Relaxed structures from a DFT study of Al(C2H5)2F adsorbed on Al-terminated Ni2Al3(10-11)

They can include metastable forms and reference structures, such as a clean host or a free molecule. Learned potentials proposed many of the starting structures, and made any amorphous part.

A slab (Al61C4FH10Ni30), relaxed in rev-vdW-DF2 with the first 50 atoms held:
106
Lattice="11.7163 0 0 -5.5533 10.3166 0 0 0 27.5" pbc="T T F"
Al 5.361 1.13 6
Al 1.908 3.193 6
Al -1.546 5.256 6
Al 6.716 7.32 6
Al 3.262 9.383 6
Al 2.685 0.572 6.107
Al 8.154 1.882 6.054
Al -0.769 2.635 6.107
Al 4.7 3.946 6.054
Al 7.493 4.698 6.107
Al 1.246 6.009 6.054
Al 4.039 6.762 6.107
Al -2.208 8.072 6.054
Al 0.585 8.825 6.107
Al 6.055 10.136 6.054
Ni 9.837 0.777 7.418
Ni 6.383 2.841 7.418
Ni 2.929 4.904 7.418
Ni -0.524 6.967 7.418
Ni -3.978 9.031 7.418
Ni 7.162 0.221 7.528
Ni 3.708 2.284 7.528
Ni 0.254 4.348 7.528
Ni -3.2 6.411 7.528
Ni 5.063 8.474 7.528
Al 2.598 0.427 8.839
Al -0.856 2.49 8.839
Al 7.407 4.553 8.839
Al 3.953 6.617 8.839
Al 0.499 8.68 8.839
Al 5.391 1.179 8.892
Al 8.184 1.932 8.946
Al 1.937 3.243 8.892
Al 4.73 3.995 8.946
Al -1.517 5.306 8.892
Al 1.276 6.059 8.946
Al 6.746 7.369 8.892
Al -2.178 8.122 8.946
Al 3.292 9.433 8.892
Al 6.085 10.185 8.946
Ni 7.074 0.074 10.257
Ni 3.62 2.138 10.257
Ni 0.166 4.201 10.257
Ni -3.287 6.264 10.257
Ni 4.975 8.328 10.257
Ni 0.945 1.582 10.366
Ni 9.207 3.645 10.366
Ni 5.753 5.708 10.366
Ni 2.299 7.771 10.366
Ni -1.155 9.835 10.366
Al 8.092 1.801 11.649
Al 1.2 5.916 11.636
Al -2.259 7.995 11.646
Al 6.003 10.044 11.628
Al 2.616 0.451 11.716
Al -0.842 2.514 11.701
Al 4.644 3.846 11.681
Al 7.409 4.557 11.711
Al 3.958 6.618 11.689
Al 0.511 8.703 11.71
Al 5.417 1.22 11.789
Al 1.961 3.283 11.772
Al -1.495 5.351 11.759
Al 6.766 7.4 11.777
Al 3.316 9.473 11.767
Ni 0.827 1.389 13.151
Ni 9.126 3.474 13.166
Ni 5.651 5.536 13.187
Ni -0.473 7.04 13.25
Ni 2.192 7.59 13.167
Ni -1.253 9.67 13.236
Ni 9.883 0.865 13.251
Ni 6.389 2.926 13.335
Ni 3 4.978 13.277
Ni -3.941 9.096 13.258
Al 8.033 1.684 14.425
Al 1.106 5.739 14.405
Al 4.094 6.893 14.412
Al -2.361 7.795 14.419
Al 5.862 9.839 14.397
Al 2.659 0.599 14.46
Al -0.714 2.677 14.464
Al 1.9 3.158 14.473
Al 7.567 4.763 14.45
Al -1.522 5.221 14.458
Al 6.722 7.286 14.493
Al 0.616 8.831 14.466
Al 3.186 9.411 14.473
Al 5.405 1.087 14.556
Al 4.6 3.845 14.611
F 5.149 1.188 16.444
H 5.486 4.621 16.436
Al 3.612 2.207 16.573
H 3.167 5.665 16.83
C 4.644 4.05 16.888
H 5.208 3.457 17.637
C 3.699 5.045 17.572
H 2.404 0.69 18.169
H 2.926 4.538 18.168
H 4.245 5.73 18.24
C 2.767 1.727 18.295
H 1.857 2.332 18.453
H 4.606 1.202 19.373
C 3.699 1.811 19.514
H 4.028 2.844 19.708
H 3.209 1.455 20.435

A slab (Al61C4FH10Ni30), relaxed in rev-vdW-DF2 with the first 50 atoms held:
106
Lattice="11.7163 0 0 -5.5533 10.3166 0 0 0 27.5" pbc="T T F"
Al 5.361 1.13 6
Al 1.908 3.193 6
Al -1.546 5.256 6
Al 6.716 7.32 6
Al 3.262 9.383 6
Al 2.685 0.572 6.108
Al 8.154 1.882 6.054
Al -0.769 2.635 6.108
Al 4.7 3.946 6.054
Al 7.493 4.698 6.108
Al 1.246 6.009 6.054
Al 4.039 6.762 6.108
Al -2.208 8.072 6.054
Al 0.585 8.825 6.108
Al 6.055 10.136 6.054
Ni 9.837 0.777 7.418
Ni 6.383 2.841 7.418
Ni 2.929 4.904 7.418
Ni -0.524 6.967 7.418
Ni -3.978 9.031 7.418
Ni 7.162 0.221 7.528
Ni 3.708 2.284 7.528
Ni 0.254 4.348 7.528
Ni -3.2 6.411 7.528
Ni 5.063 8.474 7.528
Al 2.598 0.427 8.839
Al -0.856 2.49 8.839
Al 7.407 4.553 8.839
Al 3.953 6.617 8.839
Al 0.499 8.68 8.839
Al 5.391 1.179 8.892
Al 8.184 1.932 8.946
Al 1.937 3.243 8.892
Al 4.73 3.995 8.946
Al -1.517 5.306 8.892
Al 1.276 6.059 8.946
Al 6.746 7.369 8.892
Al -2.178 8.122 8.946
Al 3.292 9.433 8.892
Al 6.085 10.185 8.946
Ni 7.074 0.074 10.257
Ni 3.62 2.138 10.257
Ni 0.166 4.201 10.257
Ni -3.287 6.264 10.257
Ni 4.975 8.328 10.257
Ni 0.945 1.582 10.366
Ni 9.207 3.645 10.366
Ni 5.753 5.708 10.366
Ni 2.299 7.771 10.366
Ni -1.155 9.835 10.366
Al 8.095 1.811 11.647
Al 1.214 5.923 11.641
Al -2.258 7.986 11.643
Al 5.997 10.062 11.641
Al 2.616 0.464 11.724
Al 5.425 1.221 11.744
Al -0.846 2.514 11.716
Al 4.65 3.844 11.683
Al 3.959 6.625 11.703
Al 6.761 7.424 11.744
Al 0.514 8.702 11.704
Al 1.959 3.29 11.765
Al 7.446 4.617 11.788
Al -1.47 5.347 11.752
Al 3.314 9.475 11.778
Ni 0.829 1.389 13.202
Ni 9.103 3.464 13.204
Ni 5.647 5.526 13.178
Ni 2.185 7.591 13.2
Ni -1.272 9.649 13.187
Ni 9.878 0.87 13.287
Ni 6.398 2.931 13.262
Ni 3.013 4.97 13.305
Ni -0.447 7.056 13.251
Ni -3.929 9.113 13.255
Al 5.279 1.161 14.407
Al 7.965 1.641 14.433
Al -1.585 5.267 14.441
Al 1.077 5.687 14.399
Al 4.109 6.875 14.422
Al 6.774 7.242 14.421
Al -2.346 7.809 14.419
Al 5.869 9.806 14.402
Al 2.693 0.586 14.502
Al -0.699 2.736 14.455
Al 1.977 3.128 14.451
Al 0.62 8.928 14.452
Al 3.222 9.387 14.484
Al 4.635 3.825 14.663
Al 7.513 4.646 14.669
F 4.854 4.077 16.465
H 8.426 2.136 16.855
Al 6.522 4.696 17.131
H 6.855 1.398 17.273
H 5.374 7.017 17.348
H -3.851 7.582 17.422
C 7.708 1.96 17.688
C 6.075 6.437 17.979
C 7.268 3.281 18.316
C 7.296 7.304 18.327
H 8.228 1.281 18.386
H 8.126 3.751 18.834
H 7.023 8.243 18.836
H 5.507 6.209 18.902
H 7.999 6.771 18.987
H 6.52 3.084 19.108

A slab (Al61C4FH10Ni30), relaxed in rev-vdW-DF2 with the first 50 atoms held:
106
Lattice="11.7163 0 0 -5.5533 10.3166 0 0 0 27.5" pbc="T T F"
Al 5.361 1.13 6
Al 1.908 3.193 6
Al -1.546 5.256 6
Al 6.716 7.32 6
Al 3.262 9.383 6
Al 2.685 0.572 6.108
Al 8.154 1.882 6.054
Al -0.769 2.635 6.108
Al 4.7 3.946 6.054
Al 7.493 4.698 6.108
Al 1.246 6.009 6.054
Al 4.039 6.762 6.108
Al -2.208 8.072 6.054
Al 0.585 8.825 6.108
Al 6.055 10.136 6.054
Ni 9.837 0.777 7.418
Ni 6.383 2.841 7.418
Ni 2.929 4.904 7.418
Ni -0.524 6.967 7.418
Ni -3.978 9.031 7.418
Ni 7.162 0.221 7.528
Ni 3.708 2.284 7.528
Ni 0.254 4.348 7.528
Ni -3.2 6.411 7.528
Ni 5.063 8.474 7.528
Al 2.598 0.427 8.839
Al -0.856 2.49 8.839
Al 7.407 4.553 8.839
Al 3.953 6.617 8.839
Al 0.499 8.68 8.839
Al 5.391 1.179 8.892
Al 8.184 1.932 8.946
Al 1.937 3.243 8.892
Al 4.73 3.995 8.946
Al -1.517 5.306 8.892
Al 1.276 6.059 8.946
Al 6.746 7.369 8.892
Al -2.178 8.122 8.946
Al 3.292 9.433 8.892
Al 6.085 10.185 8.946
Ni 7.074 0.074 10.257
Ni 3.62 2.138 10.257
Ni 0.166 4.201 10.257
Ni -3.287 6.264 10.257
Ni 4.975 8.328 10.257
Ni 0.945 1.582 10.366
Ni 9.207 3.645 10.366
Ni 5.753 5.708 10.366
Ni 2.299 7.771 10.366
Ni -1.155 9.835 10.366
Al 8.108 1.798 11.647
Al 1.194 5.928 11.647
Al -2.264 7.992 11.638
Al 6.011 10.049 11.638
Al 5.433 1.232 11.728
Al -0.84 2.513 11.712
Al 1.963 3.305 11.727
Al 4.646 3.855 11.678
Al 7.415 4.567 11.711
Al 3.961 6.63 11.711
Al 0.511 8.704 11.711
Al 2.634 0.487 11.762
Al -1.496 5.347 11.773
Al 6.767 7.405 11.775
Al 3.318 9.471 11.774
Ni 0.836 1.386 13.188
Ni 9.106 3.461 13.194
Ni 5.65 5.535 13.212
Ni 2.185 7.595 13.194
Ni -1.274 9.646 13.184
Ni 9.879 0.864 13.273
Ni 6.407 2.94 13.294
Ni 3.006 4.973 13.293
Ni -0.468 7.045 13.272
Ni -3.933 9.107 13.269
Al 5.306 1.123 14.385
Al 7.972 1.622 14.42
Al 1.928 3.143 14.383
Al 1.103 5.725 14.42
Al -2.368 7.79 14.419
Al 5.881 9.859 14.42
Al -0.715 2.695 14.461
Al 7.561 4.774 14.461
Al -1.53 5.223 14.481
Al 4.074 6.857 14.461
Al 6.707 7.303 14.481
Al 0.613 8.901 14.459
Al 3.225 9.382 14.482
Al 2.68 0.56 14.588
Al 4.624 3.82 14.6
F 4.514 3.64 16.429
Al 3.586 2.038 16.833
H 0.487 1.222 17.09
H -1.136 9.255 17.087
H 5.932 0.99 17.318
H 1.524 3.546 17.352
C 4.941 0.944 17.807
C 1.973 2.656 17.829
C -1.01 9.798 18.043
C 0.896 1.586 18.051
H 1.293 0.703 18.577
H 0.043 1.96 18.64
H -0.256 9.243 18.626
H -1.966 9.711 18.583
H 5.072 1.461 18.778
H 2.359 3.012 18.804

A slab (Al61C4FH10Ni30), relaxed in rev-vdW-DF2 with the first 50 atoms held:
106
Lattice="11.7163 0 0 -5.5533 10.3166 0 0 0 27.5" pbc="T T F"
Al 5.361 1.13 6
Al 1.908 3.193 6
Al -1.546 5.256 6
Al 6.716 7.32 6
Al 3.262 9.383 6
Al 2.685 0.572 6.108
Al 8.154 1.882 6.054
Al -0.769 2.635 6.108
Al 4.7 3.946 6.054
Al 7.493 4.698 6.108
Al 1.246 6.009 6.054
Al 4.039 6.762 6.108
Al -2.208 8.072 6.054
Al 0.585 8.825 6.108
Al 6.055 10.136 6.054
Ni 9.837 0.777 7.418
Ni 6.383 2.841 7.418
Ni 2.929 4.904 7.418
Ni -0.524 6.967 7.418
Ni -3.978 9.031 7.418
Ni 7.162 0.221 7.528
Ni 3.708 2.284 7.528
Ni 0.254 4.348 7.528
Ni -3.2 6.411 7.528
Ni 5.063 8.474 7.528
Al 2.598 0.427 8.839
Al -0.856 2.49 8.839
Al 7.407 4.553 8.839
Al 3.953 6.617 8.839
Al 0.499 8.68 8.839
Al 5.391 1.179 8.892
Al 8.184 1.932 8.946
Al 1.937 3.243 8.892
Al 4.73 3.995 8.946
Al -1.517 5.306 8.892
Al 1.276 6.059 8.946
Al 6.746 7.369 8.892
Al -2.178 8.122 8.946
Al 3.292 9.433 8.892
Al 6.085 10.185 8.946
Ni 7.074 0.074 10.257
Ni 3.62 2.138 10.257
Ni 0.166 4.201 10.257
Ni -3.287 6.264 10.257
Ni 4.975 8.328 10.257
Ni 0.945 1.582 10.366
Ni 9.207 3.645 10.366
Ni 5.753 5.708 10.366
Ni 2.299 7.771 10.366
Ni -1.155 9.835 10.366
Al 8.105 1.797 11.643
Al 4.643 3.872 11.641
Al 1.186 5.938 11.646
Al 6.023 10.05 11.641
Al 2.605 0.436 11.703
Al 5.406 1.234 11.744
Al -0.84 2.513 11.705
Al 7.424 4.59 11.723
Al -1.483 5.347 11.747
Al 3.962 6.64 11.714
Al -2.259 7.971 11.682
Al 1.96 3.285 11.777
Al 6.767 7.416 11.765
Al 0.538 8.744 11.788
Al 3.338 9.474 11.752
Ni 0.83 1.402 13.2
Ni 9.09 3.459 13.188
Ni 5.638 5.516 13.202
Ni 2.195 7.591 13.203
Ni -1.261 9.652 13.178
Ni 9.915 0.866 13.251
Ni 6.433 2.925 13.254
Ni 2.97 4.997 13.288
Ni -0.511 7.058 13.261
Ni -3.896 9.097 13.304
Al 2.753 0.682 14.424
Al 5.417 1.055 14.42
Al 8.015 1.619 14.418
Al 4.516 3.619 14.403
Al -1.623 5.285 14.414
Al 1.06 5.771 14.434
Al 3.222 9.394 14.44
Al 5.885 9.815 14.4
Al -0.735 2.736 14.453
Al 1.87 3.196 14.482
Al 7.504 4.716 14.5
Al 4.108 6.863 14.453
Al 6.782 7.256 14.451
Al -2.276 7.948 14.658
Al 0.604 8.775 14.668
F -2.062 8.196 16.457
H 0.767 5.756 16.847
Al -0.386 8.786 17.132
H 2.171 6.784 17.254
H 4.004 0.778 17.37
H 6.482 1.381 17.413
C 1.27 6.306 17.674
C 4.719 0.206 17.991
C 5.935 1.084 18.326
C 0.324 7.332 18.298
H 1.609 5.523 18.375
H -0.541 6.818 18.758
H 5.66 2.013 18.853
H -1.387 10.284 18.921
H 6.659 0.553 18.965
H 0.84 7.842 19.133

A slab (Al61C4FH10Ni30), relaxed in rev-vdW-DF2 with the first 50 atoms held:
106
Lattice="11.7163 0 0 -5.5533 10.3166 0 0 0 27.5" pbc="T T F"
Al 5.361 1.13 6
Al 1.908 3.193 6
Al -1.546 5.256 6
Al 6.716 7.32 6
Al 3.262 9.383 6
Al 2.685 0.572 6.108
Al 8.154 1.882 6.054
Al -0.769 2.635 6.108
Al 4.7 3.946 6.054
Al 7.493 4.698 6.108
Al 1.246 6.009 6.054
Al 4.039 6.762 6.108
Al -2.208 8.072 6.054
Al 0.585 8.825 6.108
Al 6.055 10.136 6.054
Ni 9.837 0.777 7.418
Ni 6.383 2.841 7.418
Ni 2.929 4.904 7.418
Ni -0.524 6.967 7.418
Ni -3.978 9.031 7.418
Ni 7.162 0.221 7.528
Ni 3.708 2.284 7.528
Ni 0.254 4.348 7.528
Ni -3.2 6.411 7.528
Ni 5.063 8.474 7.528
Al 2.598 0.427 8.839
Al -0.856 2.49 8.839
Al 7.407 4.553 8.839
Al 3.953 6.617 8.839
Al 0.499 8.68 8.839
Al 5.391 1.179 8.892
Al 8.184 1.932 8.946
Al 1.937 3.243 8.892
Al 4.73 3.995 8.946
Al -1.517 5.306 8.892
Al 1.276 6.059 8.946
Al 6.746 7.369 8.892
Al -2.178 8.122 8.946
Al 3.292 9.433 8.892
Al 6.085 10.185 8.946
Ni 7.074 0.074 10.257
Ni 3.62 2.138 10.257
Ni 0.166 4.201 10.257
Ni -3.287 6.264 10.257
Ni 4.975 8.328 10.257
Ni 0.945 1.582 10.366
Ni 9.207 3.645 10.366
Ni 5.753 5.708 10.366
Ni 2.299 7.771 10.366
Ni -1.155 9.835 10.366
Al 8.093 1.8 11.65
Al 1.199 5.914 11.639
Al -2.259 7.993 11.646
Al 6.005 10.044 11.627
Al 2.614 0.448 11.713
Al -0.841 2.517 11.704
Al 4.646 3.848 11.678
Al 7.408 4.556 11.709
Al 3.959 6.62 11.692
Al 0.509 8.702 11.71
Al 5.416 1.221 11.789
Al 1.962 3.283 11.771
Al -1.496 5.35 11.761
Al 6.767 7.4 11.777
Al 3.317 9.473 11.765
Ni 9.885 0.865 13.248
Ni 0.828 1.391 13.153
Ni 9.124 3.474 13.171
Ni 5.649 5.538 13.186
Ni 2.191 7.592 13.161
Ni -1.253 9.666 13.235
Ni 6.396 2.921 13.337
Ni 3.002 4.978 13.278
Ni -0.474 7.036 13.252
Ni -3.941 9.098 13.259
Al 8.04 1.683 14.429
Al 7.564 4.773 14.443
Al 1.115 5.748 14.416
Al 4.085 6.894 14.421
Al -2.367 7.787 14.418
Al 5.862 9.842 14.395
Al 2.666 0.604 14.452
Al -0.716 2.673 14.473
Al 1.901 3.16 14.469
Al -1.516 5.216 14.461
Al 6.711 7.293 14.494
Al 0.614 8.82 14.468
Al 3.183 9.413 14.471
Al 5.418 1.072 14.554
Al 4.604 3.826 14.591
H 4.817 4.987 16.34
F 5.145 1.158 16.438
Al 3.633 2.204 16.576
C 4.623 4.042 16.899
H 6.712 3.435 17.117
H 1.268 0.277 17.426
H 3.768 4.37 17.526
C 5.867 3.75 17.75
H -2.788 9.851 18.014
C 2.035 0.335 18.217
C 2.703 1.718 18.25
H 6.186 4.64 18.316
H 1.948 2.496 18.466
H 5.693 2.938 18.472
H 3.434 1.766 19.078
H 1.536 0.086 19.168
